Simulation summary

Formula  Symmetry  System  Method  Remark  Result
amorphous In-Ga-Zn-O (In:Ga:Zn = 1:2:1)  -  O atom (bonded to 2 Ga and 1 Zn; 2.72 Å from the defect) at an O vacancy holding one H (charge +1; as H on metal; the missing O was bonded to 1 In, 1 Ga and 1 Zn; nearest metals Ga at 1.8 Å, In at 2.1 Å, Zn at 2.5 Å, Ga at 2.8 Å and Zn at 3.4 Å)  HSE06 on r²SCAN geometries  such values missed their lab check; a learned potential made the glass; the sign means little, as η is near 1  ¹⁷O quadrupolar coupling constant C_Q -2.89 MHz
free-standing rutile (P42/mnm) SnO₂(001) slab with 3 cation layers  -  bare  one-shot HSE06 on r²SCAN+rVV10 orbitals and geometries  not checked against measurements  surface energy per unit area (mean of both faces) 2.2 J m⁻²; energy above the bulk P42/mnm rutile phase 2091.8 meV per cation
low-density amorphous InGaZnO₄ (5.24 g/cm³)  -  Ga atom (bonded to 4 O at 1.81 to 1.88 Å) (the 4th highest in coupling of 4 such), defect-free, quenched sample 3  LAK on r²SCAN geometries  such values missed their lab check; a learned potential made the glass  ⁷¹Ga quadrupolar coupling constant C_Q -12.4 MHz
surface reaction CH₂CCH* → CHCCH* + H* on the Si-terminated PtSi(011) surface (axes b < a < c)  -  -  harmonic transition-state theory on RPBE//rev-vdW-DF2  -  log₁₀ of the forward rate constant k_f (s⁻¹) at 200 °C 2.5; log₁₀ of the forward rate constant k_f (s⁻¹) at 300 °C 4.3; log₁₀ of the forward rate constant k_f (s⁻¹) at 400 °C 5.6; lg(k_rev/s⁻¹) at 300 °C, site-normalised, unit coverages 0.0
GaF3(01-12) at its fivefold site  -  ligand transfer F* + TiCl4 → Cl* + TiFCl3, which hands Cl to a top Ga atom (originally bonded to 5 F), 2.01 nm² cell  r²SCAN+rVV10  this method missed its lab check on barriers; no saddle was found; the ligand ends on another atom  activation energy from the adsorbed state 1.25 eV; effective barrier including desorption, defined as the largest rise from any state to a later state 1.25 eV
gas-phase abstraction Ir(EtCp)(cod) + OH → Ir(cyclo[CH2CH2CHCHCH2CHCHCH])(EtCp) + H2O  -  cod: 1,5-cyclooctadiene  transition-state theory with Eckart tunneling on r²SCAN-D4//ωB97X-D3(BJ)  not checked against measurements; overstated, as the saddle lies below the reactants  log10(k_∞/cm³ molecule⁻¹ s⁻¹) at 100 °C -9.3; log10(k_∞/cm³ molecule⁻¹ s⁻¹) at 200 °C -9.4; log10(k_∞/cm³ molecule⁻¹ s⁻¹) at 300 °C -9.7; log10(k_∞/cm³ molecule⁻¹ s⁻¹) at 400 °C -10.1
vitreous HfAl₂O₅  -  reaction Al-O + NH3 → Al-NH2 + H-O of one molecule with one Al-O bond, at one 1.82 Å bond picked as typical, with the attacked Al bonded to 5 O, and the leaving O to 3 Al at angles of 98° and 132° to the bond  rev-vdW-DF2 on r²SCAN+rVV10 geometries  not checked against measurements; a learned potential made the glass; other bonds change too; the search is unsure in glasses with a metal  insertion energy of the intact molecule from the gas phase to a site beside the bond in the empty glass 1.64 eV
clean GaN(101̄0)  -  O atom (in CH3O; bonded to C, and to Ga of the surface) of reacted MeOH (split into CH3O (on Ga) and H (on N)), coverage 1.01 per nm²  r²SCAN ΔSCF on r²SCAN+rVV10 geometries  not checked against measurements; other products may be lower  O 1s BE shift from O bonded to H and C in methanol vapor -3.74 eV; initial-state part of the O 1s shift (relative to O bonded to H and C in gaseous MeOH) -0.94 eV; final-state (screening) part of the O 1s shift (relative to O bonded to H and C in gaseous MeOH) -2.80 eV
dissociation of adsorbed HCN into adsorbed CH and N on N-precovered Ru(0001) (5.9 N atoms per nm²)  -  1.02 nm² cell  harmonic transition-state theory on r²SCAN+rVV10//rev-vdW-DF2  the same calculation in rev-vdW-DF2 missed its lab check on clean surfaces' barriers; the barrier may be too high, as the path starts above the reactants' lowest state  log₁₀ of the forward rate constant k_f (s⁻¹) at 200 °C -0.6; log₁₀ of the forward rate constant k_f (s⁻¹) at 300 °C 1.7; log₁₀ of the forward rate constant k_f (s⁻¹) at 400 °C 3.4; lg(k_rev/s⁻¹) at 300 °C, site-normalised, unit coverages -0.9
Er-doped rutile TiO₂ with 2 Er replacing Ti and 1 O vacancy per 16 formula units  -  lowest arrangement found, stress-free, space group P1  DD-PBE0 on r²SCAN+rVV10 geometries  not checked against measurements; the rutile cell can't hold a distortion that may lower it; 4f levels left out  computed band gap E_g 3.5 eV
cubic NiAl intermetallic  #221  freestanding NW (wire axis ∥ [110], D = 1.46 nm), 58 atoms per repeat, as Al29Ni29, 300 K, current along the wire  PBEsol on rescaled r²SCAN geometries  not checked against measurements; a slightly lower magnetic state may exist  ballistic quantum conductance at ΔE_F = -0.2 eV 13.3 G₀; ballistic quantum conductance at ΔE_F = -0.1 eV 13.7 G₀; ballistic quantum conductance at ΔE_F = +0.1 eV 16.2 G₀; ballistic quantum conductance at ΔE_F = +0.2 eV 16.4 G₀
tetragonal TiAl₃ intermetallic  #139  carbon interstitial (Cᵢ), under 1 bar each of CH4 and H2, if no compound forms  r2SCAN meta-GGA  not checked against measurements  log₁₀ solubility of C (C/host atomic ratio) at 100 °C -12.8; log₁₀ solubility of C (C/host atomic ratio) at 400 °C -4.9
unsupported (010) nanosheet comprising 6 cationic layers of orthorhombic Pca21-ZrO₂  -  polar axis c, with 3 H2O taken up on each face per 27 Å² cell  r²SCAN+rVV10  not checked against measurements; some molecules are loosely bound and turn easily; sensitive to the arrangement of H; the k-mesh can miss a band edge  electron affinity measured from the bulk E_C to the mean of the two surface vacuum levels 1.98 eV
clean Au(111)  -  ordered monolayer of the thiol C18H38S (R-SH → RS* + ½ H2, R = octadecyl), 5.49 molecules per nm², 2 per cell  rev-vdW-DF2  not checked against measurements; without the metal adatoms that real thiolates bind; without the herringbone reconstruction  grafting energy per molecule from the vapour onto the ungrafted surface (favourable when negative) -1.91 eV; SAM formation energy per area vs the unfunctionalized surface and gas-phase precursor (favorable when negative) -10.5 eV/nm²
cubic Y₆Pt₁₃Al₄ intermetallic  #229  r2SCAN structure  PBEsol + Boltzmann transport with a constant relaxation time  the same calculation in r2SCAN missed its lab check on Hall coefficients for a constant mean free path  ordinary R_H at 295 K (low-field limit, negative if electron-like) 1.61 ×10⁻¹⁰ m³/C
N on Si's site near the interface of HfO2/SiO2 on Si0.75Ge0.25(001) strained to Si  -  2.7 Å into the Si0.75Ge0.25 from interface 1, the upper (001) face of Si0.75Ge0.25 against SiO2  HSE06 hybrid DFT  one site in one model; this method missed its lab check  E(0/-1) − E_V, with E_V of Si₀.₇₅Ge₀.₂₅ 0.54 eV